DFT results

Kurrol's salt (NaPO3) in P21/c / Boltzmann equation in r2SCAN / relative coherence contribution to the lattice thermal conductivity at 300 K (BTE, r2SCAN): 39.45 % / ratio of the largest to the smallest principal lattice thermal conductivity at 300 K calculated with r2SCAN: 1.92 / minimum over directions of the r2SCAN lattice thermal conductivity (LTC) at 300 K: 0.88 W m⁻¹ K⁻¹ / r2SCAN average phonon linewidth-to-frequency ratio at 300 K: 6.0 % / mean κ_lat at T = 300 K obtained by solving the phonon Boltzmann equation with r2SCAN force constants: 1.21 W m⁻¹ K⁻¹
Sc3AlO6 in R-3 / Boltzmann equation in r2SCAN / relative coherence contribution to the lattice thermal conductivity at 300 K (BTE, r2SCAN): 4.50 % / ratio of the largest to the smallest principal lattice thermal conductivity at 300 K calculated with r2SCAN: 1.13 / minimum over directions of the r2SCAN lattice thermal conductivity (LTC) at 300 K: 16.07 W m⁻¹ K⁻¹ / r2SCAN average phonon linewidth-to-frequency ratio at 300 K: 1.1 % / mean κ_lat at T = 300 K obtained by solving the phonon Boltzmann equation with r2SCAN force constants: 17.50 W m⁻¹ K⁻¹
pyrochlore Lu2Ge2O7 in Fd-3m / Boltzmann equation in r2SCAN / relative coherence contribution to the lattice thermal conductivity at 300 K (BTE, r2SCAN): 13.55 % / r2SCAN Boltzmann-transport lattice thermal conductivity anisotropy (highest/lowest direction) at 300 K: 1.00 / minimum over directions of the r2SCAN lattice thermal conductivity (LTC) at 300 K: 4.69 W m⁻¹ K⁻¹ / mean phonon Γ/ω at 300 K (r2SCAN BTE): 2.79 % / mean κ_lat at T = 300 K obtained by solving the phonon Boltzmann equation with r2SCAN force constants: 4.69 W m⁻¹ K⁻¹
dilanthanum trisulfide in P2_1/m / Boltzmann equation in r2SCAN / relative coherence contribution to the lattice thermal conductivity at 300 K (BTE, r2SCAN): 9.91 % / r2SCAN Boltzmann-transport lattice thermal conductivity anisotropy (highest/lowest direction) at 300 K: 1.81 / minimum over directions of the r2SCAN lattice thermal conductivity (LTC) at 300 K: 1.63 W m⁻¹ K⁻¹ / mean phonon Γ/ω at 300 K (r2SCAN BTE): 2.22 % / mean κ_lat at T = 300 K obtained by solving the phonon Boltzmann equation with r2SCAN force constants: 2.25 W m⁻¹ K⁻¹; vs experiment: La2S3 (phase not stated): thermal conductivity 2.3 W/(m K) (293 K)
Cd6GeO8 in Fm-3m / Boltzmann equation in r2SCAN / relative coherence contribution to the lattice thermal conductivity at 300 K (BTE, r2SCAN): 7.89 % / r2SCAN Boltzmann-transport lattice thermal conductivity anisotropy (highest/lowest direction) at 300 K: 1.00 / smallest eigenvalue of the κL tensor at 300 K (r2SCAN-BTE): 5.01 W m⁻¹ K⁻¹ / r2SCAN average phonon linewidth-to-frequency ratio at 300 K: 3.7 % / Tr(κL)/3 (r2SCAN, T = 300 K): 5.01 W m⁻¹ K⁻¹
CdHfO3 in Pnma / Boltzmann equation in r2SCAN / relative coherence contribution to the lattice thermal conductivity at 300 K (BTE, r2SCAN): 14.78 % / ratio of the largest to the smallest principal lattice thermal conductivity at 300 K calculated with r2SCAN: 1.05 / minimum over directions of the r2SCAN lattice thermal conductivity (LTC) at 300 K: 3.55 W m⁻¹ K⁻¹ / r2SCAN average phonon linewidth-to-frequency ratio at 300 K: 3.2 % / mean κ_lat at T = 300 K obtained by solving the phonon Boltzmann equation with r2SCAN force constants: 3.62 W m⁻¹ K⁻¹
arsenopyrite-type FeAsTe / Boltzmann equation in r2SCAN / relative coherence contribution to the lattice thermal conductivity at 300 K (BTE, r2SCAN): 1.00 % / r2SCAN Boltzmann-transport lattice thermal conductivity anisotropy (highest/lowest direction) at 300 K: 1.29 / smallest eigenvalue of the κL tensor at 300 K (r2SCAN-BTE): 15.14 W m⁻¹ K⁻¹ / mean phonon Γ/ω at 300 K (r2SCAN BTE): 0.30 % / Tr(κL)/3 (r2SCAN, T = 300 K): 17.64 W m⁻¹ K⁻¹
Mg2HgCdS4 in I-42m / Boltzmann equation in r2SCAN / relative coherence contribution to the lattice thermal conductivity at 300 K (BTE, r2SCAN): 3.34 % / r2SCAN Boltzmann-transport lattice thermal conductivity anisotropy (highest/lowest direction) at 300 K: 2.24 / smallest eigenvalue of the κL tensor at 300 K (r2SCAN-BTE): 2.16 W m⁻¹ K⁻¹ / mean phonon Γ/ω at 300 K (r2SCAN BTE): 2.27 % / Tr(κL)/3 (r2SCAN, T = 300 K): 3.95 W m⁻¹ K⁻¹
GaAl2N3 in Cm / Boltzmann equation in r2SCAN / relative coherence contribution to the lattice thermal conductivity at 300 K (BTE, r2SCAN): 0.00 % / r2SCAN Boltzmann-transport lattice thermal conductivity anisotropy (highest/lowest direction) at 300 K: 1.48 / smallest eigenvalue of the κL tensor at 300 K (r2SCAN-BTE): 105.81 W m⁻¹ K⁻¹ / mean phonon Γ/ω at 300 K (r2SCAN BTE): 0.30 % / Tr(κL)/3 (r2SCAN, T = 300 K): 129.26 W m⁻¹ K⁻¹
ordered Mg0.25Zn0.75Te in P-43m / Boltzmann equation in r2SCAN / relative coherence contribution to the lattice thermal conductivity at 300 K (BTE, r2SCAN): 1.41 % / r2SCAN Boltzmann-transport lattice thermal conductivity anisotropy (highest/lowest direction) at 300 K: 1.00 / smallest eigenvalue of the κL tensor at 300 K (r2SCAN-BTE): 11.94 W m⁻¹ K⁻¹ / mean phonon Γ/ω at 300 K (r2SCAN BTE): 0.90 % / Tr(κL)/3 (r2SCAN, T = 300 K): 11.9 W m⁻¹ K⁻¹
sulvanite-type copper vanadium telluride / Boltzmann equation in r2SCAN / relative coherence contribution to the lattice thermal conductivity at 300 K (BTE, r2SCAN): 1.00 % / r2SCAN Boltzmann-transport lattice thermal conductivity anisotropy (highest/lowest direction) at 300 K: 1.00 / smallest eigenvalue of the κL tensor at 300 K (r2SCAN-BTE): 6.33 W m⁻¹ K⁻¹ / mean phonon Γ/ω at 300 K (r2SCAN BTE): 0.80 % / Tr(κL)/3 (r2SCAN, T = 300 K): 6.33 W m⁻¹ K⁻¹
orthorhombic iron disilicide / Boltzmann equation in r2SCAN / relative coherence contribution to the lattice thermal conductivity at 300 K (BTE, r2SCAN): 2.73 % / r2SCAN Boltzmann-transport lattice thermal conductivity anisotropy (highest/lowest direction) at 300 K: 1.02 / smallest eigenvalue of the κL tensor at 300 K (r2SCAN-BTE): 26.59 W m⁻¹ K⁻¹ / mean phonon Γ/ω at 300 K (r2SCAN BTE): 0.32 % / mean κ_lat at T = 300 K obtained by solving the phonon Boltzmann equation with r2SCAN force constants: 26.91 W m⁻¹ K⁻¹; vs experiment: thermal conductivity 11.5 W/(m K) (293 K)